Cd₂HgTe₃ (100) (I4̄m2), 9.4 Å film; WC; ionisation energy: 5.2 eV
ZrNb₂CN₂ (010) (Immm), 6.7 Å film; DFT-r2SCAN; mean nearest-neighbor separation: 2.167 angstrom; vertical distance between the film's topmost and bottommost nuclei: 4.757 angstrom; shortest interatomic contact: 2.057 angstrom
MgZrO3 (R3c), (11-20) surface, 8.0 Å film; HSE06@PBE; calculated smallest direct gap: 5.335 eV
TiCuAl3 (P3m1), (11-20) surface, 4.2 Å film; DFT-PBEsol; DOS within ~0.2 eV of EF: 0.776 states/eV per atom
Ga₂AlAs₂Sb (Cm), neutral Ga interstitial, 36-atom cell, from the pure elements; DFT (LDA) (remark: doubtful: it includes the strain energy of another functional's geometry); energy of formation: 1.1 eV
Hf2N2O (I4/mmm), (101) surface, 3.7 Å film; HSE06@PBE; ionisation energy: 6.0 eV
V₂MnFe (P4/mmm); MACE-MPA-0 (machine-learned potential) (remark: without LO-TO splitting); ω_max(Γ): 317 cm⁻¹
YGaAl₂O₆ (R3); DFT-PBE; calculated energy band gap: 4.0 eV
V2NbBC2 (P3m1); DFT-r2SCAN; formation enthalpy: -0.5 eV/atom
ScInAl₂O₆ (R3); DFT-PBEsol; reciprocal of the direction-averaged inverse hole effective mass: 2.035 m₀
SnSi2O6 (C2); r²SCANh; calculated widest gap in the density of states around EF: 4.924 eV; calculated gap between the highest occupied and lowest unoccupied levels: 4.924 eV
Si₅C (100) (I4̄m2), 5.4 Å film, hydrogen-capped; DFT-PBEsol; surface energy γ relative to the bulk crystal and gas-phase H₂: -0.217 J m-2